Relaxed structures from a DFT study of I on S's site in Ge4Se3S (P-1)

They can include metastable forms and reference structures, such as a clean host or a free molecule. Learned potentials proposed many of the starting structures, and made any amorphous part.

A periodic cell (Ge32IS7Se24, charge +1), relaxed in r2SCAN+rVV10:
64
Lattice="-11.7588 0.0165 -0.0215 3.5389 -2.9523 -10.8487 -3.7098 -11.5476 0.0072" pbc="T T T"
Ge -11.766 -13.406 -9.594
Ge -5.885 -13.436 -9.564
Ge -1.02 -7.635 -9.569
Ge -9.311 -10.564 -9.476
Ge -3.445 -10.632 -9.493
Ge -6.961 -7.652 -9.514
Ge 1.341 -4.775 -9.486
Ge -4.531 -4.78 -9.438
Se -8.379 -13.812 -9.251
Se -9.439 -8.031 -9.253
Se -7.045 -5.127 -9.276
Se -2.506 -13.798 -9.246
Se -5.966 -10.91 -9.24
Se -0.076 -10.892 -9.25
Se -3.531 -8.065 -9.249
Se -1.177 -5.119 -9.24
S -8.864 -10.919 -7.092
S -2.991 -10.908 -7.115
Se -0.66 -7.976 -7.056
S -9.97 -5.122 -7.14
S -4.094 -5.124 -7.062
Se -7.621 -2.189 -7.101
Se -1.74 -2.21 -7.055
Se -6.544 -7.979 -7.02
Ge -0.607 -10.519 -6.776
Ge -9.907 -7.518 -6.751
Ge -7.586 -4.731 -6.806
Ge -1.691 -4.745 -6.755
Ge -8.825 -13.326 -6.745
Ge -2.925 -13.322 -6.746
Ge -6.482 -10.546 -6.75
Ge -4.062 -7.505 -6.647
Ge -3.105 -1.191 -4.193
Ge -12.733 -12.325 -4.138
Ge -10.212 -9.687 -4.145
Ge -4.362 -9.749 -4.135
Ge -7.901 -6.961 -4.141
Ge -2.084 -6.966 -4.103
Ge -5.402 -3.997 -4.145
Ge 0.041 -4.009 -4.113
Se -4.306 -12.292 -3.866
Se -5.387 -6.531 -3.869
I -8.928 -3.569 -3.861
Se -10.214 -12.209 -3.843
S -7.834 -9.359 -3.794
S -1.983 -9.368 -3.759
Se -11.358 -6.483 -3.85
S -3.012 -3.609 -3.791
Se -10.771 -9.323 -1.654
Se -3.549 -0.716 -1.687
Se -4.882 -9.378 -1.648
Se -8.315 -6.574 -1.591
Se -2.483 -6.472 -1.612
Se -11.877 -3.559 -1.637
Se -5.852 -3.619 -1.606
Se -9.445 -0.642 -1.638
Ge -13.286 -9.666 -1.376
Ge -7.397 -9.732 -1.407
Ge -2.636 -3.928 -1.364
Ge -0.203 -1.033 -1.352
Ge -4.971 -6.857 -1.338
Ge -10.843 -6.814 -1.325
Ge -6.032 -1.088 -1.335
Ge -8.182 -4.198 -0.714

A periodic cell (Ge72IS17Se54, charge +1), relaxed in r2SCAN+rVV10:
144
Lattice="7.2487 8.5952 -10.8559 7.1351 8.7137 10.8612 10.3895 -8.62 10.8881" pbc="T T T"
S 5.513 6.385 -7.093
Se 7.841 9.314 -7.041
Ge 7.909 6.753 -6.792
Ge 10.358 9.717 -6.735
Ge 7.583 4.582 -4.084
Ge 13.439 4.602 -4.099
Ge 10.068 7.574 -4.081
Se 10.102 5.025 -3.835
S 12.45 7.952 -3.772
Se 4.694 2.161 -1.634
Se 10.59 2.153 -1.612
Se 13.008 5.053 -1.603
Se 11.916 10.849 -1.625
Se 7.16 4.923 -1.539
Se 9.641 7.922 -1.544
Ge 2.173 1.821 -1.417
Ge 8.068 1.807 -1.398
Ge 13.93 1.825 -1.399
Ge 12.881 7.596 -1.392
Ge 11.782 13.389 -1.415
Ge 4.619 4.685 -1.315
Ge 10.504 4.682 -1.333
Ge 9.419 10.467 -1.316
Ge 7.297 7.328 -0.684
Ge 10.954 6.835 1.346
Ge 6.063 1.035 1.361
Ge 11.941 1.039 1.368
Ge 17.824 1.043 1.355
Ge 8.508 3.817 1.424
Ge 16.739 6.823 1.383
Ge 15.661 12.578 1.369
Ge 14.383 3.908 1.451
Ge 13.31 9.686 1.454
Se 3.559 0.675 1.635
Se 15.312 0.673 1.644
Se 8.412 6.409 1.624
Se 13.15 12.223 1.64
Se 15.566 15.12 1.602
Se 9.432 0.665 1.651
Se 5.98 3.573 1.661
Se 11.855 3.576 1.659
Se 17.747 3.582 1.66
Se 14.235 6.451 1.658
Se 10.783 9.357 1.665
Se 16.643 9.355 1.667
S 4.136 -2.22 3.821
S 10.023 -2.237 3.826
S 3.063 3.548 3.807
S 14.819 3.534 3.819
S 8.935 3.553 3.801
S 7.843 9.331 3.816
S 13.731 9.323 3.828
Se 6.464 0.706 3.869
Se 12.352 0.695 3.869
Se 5.386 6.487 3.865
Se 11.256 6.477 3.856
Se 17.152 6.466 3.884
Se 10.181 12.255 3.855
Se 16.054 12.252 3.881
Ge 12.405 -1.856 4.136
Ge 8.99 1.122 4.144
Ge 14.886 1.106 4.128
Ge 5.447 3.915 4.148
Ge 11.325 3.924 4.143
Ge 17.2 3.916 4.136
Ge 12.705 12.685 4.124
Ge 6.522 -1.846 4.153
Ge 7.877 6.938 4.174
Ge 13.789 6.899 4.153
Ge 19.674 6.893 4.165
Ge 10.247 9.707 4.151
Ge 16.117 9.699 4.16
Ge 18.581 12.665 4.152
Ge 5.121 1.782 6.744
Ge 13.469 4.748 6.747
Ge 12.379 10.518 6.74
Ge 12.015 -4.034 6.795
Ge 14.173 -1.092 6.783
Ge 8.674 -1.037 6.75
Ge 10.991 1.769 6.753
Ge 16.859 2.135 6.784
Ge 7.588 4.752 6.751
Ge 19.365 4.796 6.778
Ge 15.805 7.548 6.759
Ge 9.915 7.553 6.76
Ge 18.251 10.519 6.754
Se 8.715 -3.581 7.036
Se 7.639 2.204 7.019
Se 13.52 2.191 7.026
Se 12.437 7.972 7.02
Se 18.323 7.97 7.039
Se 14.529 -3.586 7.066
S 11.068 -0.655 7.111
I 16.949 -0.674 7.072
Se 19.383 2.25 7.059
S 9.975 5.129 7.078
S 15.859 5.117 7.107
S 21.74 5.136 7.102
S 14.768 10.875 7.084
S 20.634 10.892 7.087
Se 8.16 -0.682 9.237
Se 10.563 2.223 9.247
Se 7.059 5.098 9.231
Se 12.936 5.086 9.236
Se 9.47 7.996 9.24
Se 15.352 7.975 9.246
Se 9.205 -6.458 9.254
Se 11.613 -3.565 9.287
Se 13.969 -0.679 9.279
Se 16.418 2.261 9.281
Se 18.818 5.113 9.27
Se 21.227 8 9.267
Ge 10.409 4.766 9.449
Ge 9.104 -3.925 9.545
Ge 11.451 -1.018 9.512
Ge 8.055 1.852 9.524
Ge 13.896 1.877 9.527
Ge 16.287 4.801 9.504
Ge 6.961 7.633 9.513
Ge 12.845 7.62 9.527
Ge 18.718 7.641 9.551
Ge 14.276 3.991 12.236
Ge 20.172 3.97 12.238
Ge 13.027 -4.717 12.323
Ge 15.354 -1.784 12.274
Ge 11.917 1.081 12.317
Ge 17.79 1.085 12.349
Ge 10.852 6.847 12.305
Ge 16.709 6.839 12.318
Ge 22.59 6.841 12.297
Se 12.865 -2.168 12.518
Se 15.272 0.746 12.538
Se 11.77 3.621 12.514
Se 17.656 3.61 12.513
Se 14.184 6.522 12.523
Se 20.061 6.504 12.517
S 12.358 0.718 14.688
Se 14.685 3.646 14.737
Ge 14.738 1.099 15.032
Ge 17.212 4.053 15.017
Ge 14.418 -1.038 17.637
Ge 16.866 1.915 17.628
Se 16.944 -0.634 17.893
S 19.25 2.272 17.962

A periodic cell (Ge32IS7Se24, charge +1), relaxed in HSE06:
64
Lattice="-11.7588 0.0165 -0.0215 3.5389 -2.9523 -10.8487 -3.7098 -11.5476 0.0072" pbc="T T T"
Ge -11.765 -13.402 -9.586
Ge -5.883 -13.428 -9.553
Ge -1.023 -7.629 -9.568
Ge -9.313 -10.56 -9.475
Ge -3.447 -10.63 -9.494
Ge -6.969 -7.641 -9.506
Ge 1.341 -4.774 -9.484
Ge -4.536 -4.77 -9.438
Se -8.377 -13.805 -9.251
Se -0.077 -10.889 -9.252
Se -3.535 -8.06 -9.256
Se -9.443 -8.029 -9.252
Se -7.049 -5.116 -9.28
Se -2.502 -13.796 -9.242
Se -5.967 -10.903 -9.237
Se -1.177 -5.112 -9.244
S -8.865 -10.919 -7.104
S -2.993 -10.902 -7.126
Se -0.674 -7.973 -7.061
S -9.968 -5.123 -7.149
S -4.101 -5.126 -7.075
Se -7.632 -2.183 -7.101
Se -1.748 -2.207 -7.052
Se -6.561 -7.976 -7.018
Ge -8.834 -13.321 -6.753
Ge -2.934 -13.311 -6.753
Ge -6.49 -10.541 -6.754
Ge -0.614 -10.512 -6.787
Ge -9.92 -7.513 -6.758
Ge -7.589 -4.725 -6.812
Ge -1.705 -4.743 -6.767
Ge -4.078 -7.501 -6.671
Ge -3.096 -1.196 -4.176
Ge -12.716 -12.342 -4.141
Ge -4.356 -9.753 -4.123
Ge -10.203 -9.689 -4.131
Ge -7.892 -6.96 -4.13
Ge -2.074 -6.976 -4.1
Ge -5.404 -3.996 -4.128
Ge 0.056 -4.015 -4.113
Se -4.296 -12.293 -3.859
Se -5.379 -6.53 -3.865
I -8.921 -3.586 -3.854
Se -10.2 -12.215 -3.84
S -7.831 -9.352 -3.782
Se -11.345 -6.486 -3.844
S -3.02 -3.606 -3.781
S -1.982 -9.371 -3.75
Se -3.548 -0.714 -1.682
Se -9.449 -0.645 -1.651
Se -4.88 -9.389 -1.644
Se -10.772 -9.334 -1.649
Se -8.315 -6.581 -1.586
Se -2.484 -6.474 -1.618
Se -11.875 -3.566 -1.647
Se -5.839 -3.62 -1.596
Ge -13.286 -9.673 -1.38
Ge -7.394 -9.732 -1.404
Ge -2.629 -3.933 -1.37
Ge -0.2 -1.045 -1.357
Ge -4.967 -6.867 -1.344
Ge -10.842 -6.824 -1.325
Ge -6.033 -1.088 -1.337
Ge -8.17 -4.207 -0.726

A periodic cell (Ge32IS7Se24, net moment 1 μB), relaxed in HSE06:
64
Lattice="-11.7588 0.0165 -0.0215 3.5389 -2.9523 -10.8487 -3.7098 -11.5476 0.0072" pbc="T T T"
Ge -11.769 -13.399 -9.592
Ge -5.884 -13.427 -9.565
Ge -1.031 -7.629 -9.58
Ge -9.318 -10.561 -9.486
Ge -3.444 -10.628 -9.499
Ge -6.967 -7.638 -9.513
Ge 1.332 -4.781 -9.493
Ge -4.527 -4.779 -9.436
Se -8.379 -13.807 -9.26
Se -0.085 -10.886 -9.252
Se -3.542 -8.062 -9.259
Se -9.443 -8.028 -9.256
Se -7.047 -5.107 -9.278
Se -2.508 -13.8 -9.248
Se -5.97 -10.897 -9.245
Se -1.186 -5.109 -9.246
S -8.864 -10.909 -7.105
S -2.988 -10.907 -7.118
Se -0.675 -7.973 -7.063
S -9.967 -5.121 -7.145
S -4.105 -5.116 -7.055
Se -7.637 -2.188 -7.095
Se -6.567 -7.974 -7.013
Se -1.756 -2.209 -7.049
Ge -8.838 -13.315 -6.753
Ge -6.488 -10.542 -6.751
Ge -0.611 -10.516 -6.771
Ge -9.919 -7.516 -6.75
Ge -7.589 -4.734 -6.805
Ge -1.706 -4.747 -6.752
Ge -2.94 -13.315 -6.748
Ge -4.081 -7.499 -6.645
Ge -3.091 -1.203 -4.186
Ge -12.724 -12.341 -4.148
Ge -10.204 -9.68 -4.144
Ge -4.356 -9.747 -4.133
Ge -7.883 -6.966 -4.138
Ge -2.076 -6.977 -4.1
Ge -5.392 -3.993 -4.144
Ge 0.03 -4.006 -4.117
Se -4.292 -12.292 -3.867
Se -5.365 -6.528 -3.872
I -8.925 -3.605 -3.871
Se -10.205 -12.204 -3.841
S -7.83 -9.361 -3.787
S -1.978 -9.384 -3.759
Se -11.347 -6.476 -3.843
S -3.005 -3.616 -3.777
Se -3.544 -0.714 -1.683
Se -4.873 -9.387 -1.642
Se -10.763 -9.34 -1.649
Se -8.297 -6.589 -1.588
Se -2.49 -6.469 -1.611
Se -11.884 -3.573 -1.635
Se -5.829 -3.626 -1.598
Se -9.446 -0.636 -1.644
Ge -13.283 -9.666 -1.374
Ge -7.39 -9.725 -1.395
Ge -0.199 -1.046 -1.353
Ge -4.972 -6.862 -1.327
Ge -10.825 -6.831 -1.317
Ge -2.638 -3.923 -1.346
Ge -6.026 -1.093 -1.326
Ge -8.165 -4.196 -0.743

A periodic cell (Ge32IS7Se24, charge +1), relaxed in DD-RSH-CAM:
64
Lattice="-11.7588 0.0165 -0.0215 3.5389 -2.9523 -10.8487 -3.7098 -11.5476 0.0072" pbc="T T T"
Ge -11.767 -13.403 -9.598
Ge -5.884 -13.429 -9.565
Ge -1.023 -7.629 -9.579
Ge -9.31 -10.564 -9.48
Ge -3.445 -10.632 -9.499
Ge -6.97 -7.642 -9.515
Ge 1.343 -4.777 -9.488
Ge -4.534 -4.773 -9.441
Se -8.379 -13.805 -9.25
Se -0.079 -10.886 -9.254
Se -9.446 -8.03 -9.251
Se -7.05 -5.114 -9.283
Se -2.505 -13.797 -9.241
Se -5.969 -10.901 -9.238
Se -3.536 -8.061 -9.248
Se -1.179 -5.11 -9.245
S -8.866 -10.917 -7.099
S -2.994 -10.901 -7.122
Se -0.677 -7.97 -7.06
S -9.968 -5.122 -7.146
S -4.101 -5.125 -7.07
Se -7.635 -2.181 -7.103
Se -1.752 -2.204 -7.052
Se -6.565 -7.974 -7.017
Ge -0.615 -10.512 -6.78
Ge -7.588 -4.725 -6.805
Ge -1.705 -4.743 -6.759
Ge -8.835 -13.319 -6.741
Ge -2.934 -13.309 -6.742
Ge -6.49 -10.541 -6.745
Ge -9.919 -7.512 -6.747
Ge -4.078 -7.5 -6.652
Ge -12.719 -12.341 -4.153
Ge -3.096 -1.196 -4.189
Ge -4.356 -9.752 -4.131
Ge -10.202 -9.69 -4.14
Ge -7.894 -6.962 -4.143
Ge -2.073 -6.977 -4.109
Ge -5.402 -3.996 -4.14
Ge 0.052 -4.013 -4.124
Se -4.292 -12.295 -3.86
Se -5.377 -6.533 -3.865
I -8.917 -3.59 -3.854
Se -10.199 -12.218 -3.842
S -7.829 -9.354 -3.786
S -1.981 -9.372 -3.754
Se -11.342 -6.487 -3.847
S -3.017 -3.607 -3.786
Se -3.546 -0.714 -1.684
Se -9.447 -0.647 -1.651
Se -4.879 -9.39 -1.643
Se -10.77 -9.335 -1.649
Se -8.312 -6.581 -1.589
Se -2.48 -6.473 -1.618
Se -11.873 -3.567 -1.646
Se -5.838 -3.621 -1.597
Ge -13.288 -9.672 -1.375
Ge -7.397 -9.729 -1.4
Ge -2.631 -3.929 -1.365
Ge -4.966 -6.866 -1.333
Ge -10.84 -6.823 -1.317
Ge -6.033 -1.088 -1.328
Ge -0.2 -1.043 -1.347
Ge -8.172 -4.205 -0.715

A periodic cell (Ge32IS7Se24, net moment 1 μB), relaxed in DD-RSH-CAM:
64
Lattice="-11.7588 0.0165 -0.0215 3.5389 -2.9523 -10.8487 -3.7098 -11.5476 0.0072" pbc="T T T"
Ge -11.769 -13.401 -9.603
Ge -5.883 -13.429 -9.576
Ge -1.03 -7.631 -9.59
Ge -9.314 -10.564 -9.49
Ge -3.441 -10.63 -9.503
Ge -6.967 -7.64 -9.522
Ge 1.334 -4.783 -9.497
Ge -4.525 -4.779 -9.439
Se -8.381 -13.805 -9.26
Se -0.085 -10.885 -9.254
Se -3.544 -8.061 -9.251
Se -9.446 -8.028 -9.255
Se -7.048 -5.108 -9.28
Se -2.511 -13.799 -9.247
Se -5.971 -10.897 -9.245
Se -1.188 -5.109 -9.247
S -8.866 -10.908 -7.1
S -2.99 -10.905 -7.115
Se -0.678 -7.969 -7.061
S -9.968 -5.121 -7.141
S -4.106 -5.116 -7.051
Se -7.639 -2.184 -7.096
Se -6.571 -7.97 -7.014
Se -1.76 -2.205 -7.049
Ge -0.613 -10.514 -6.765
Ge -7.589 -4.734 -6.8
Ge -8.837 -13.315 -6.742
Ge -2.94 -13.314 -6.738
Ge -6.489 -10.542 -6.743
Ge -9.918 -7.516 -6.74
Ge -1.707 -4.745 -6.745
Ge -4.082 -7.499 -6.629
Ge -12.727 -12.34 -4.158
Ge -10.204 -9.681 -4.153
Ge -7.884 -6.969 -4.151
Ge -5.39 -3.994 -4.156
Ge -3.091 -1.203 -4.198
Ge -4.355 -9.748 -4.14
Ge -2.076 -6.977 -4.109
Ge 0.027 -4.005 -4.126
Se -4.288 -12.295 -3.868
Se -5.363 -6.531 -3.872
I -8.92 -3.611 -3.868
Se -10.203 -12.209 -3.843
S -7.828 -9.364 -3.791
S -1.976 -9.384 -3.762
Se -11.344 -6.479 -3.845
S -3.003 -3.617 -3.782
Se -3.542 -0.715 -1.684
Se -4.872 -9.388 -1.641
Se -10.763 -9.34 -1.65
Se -8.295 -6.588 -1.591
Se -2.487 -6.469 -1.612
Se -11.884 -3.572 -1.634
Se -5.828 -3.628 -1.6
Se -9.445 -0.638 -1.645
Ge -13.287 -9.665 -1.369
Ge -7.393 -9.723 -1.391
Ge -4.972 -6.861 -1.317
Ge -10.825 -6.829 -1.309
Ge -2.641 -3.92 -1.342
Ge -6.026 -1.093 -1.317
Ge -0.2 -1.043 -1.343
Ge -8.167 -4.196 -0.731
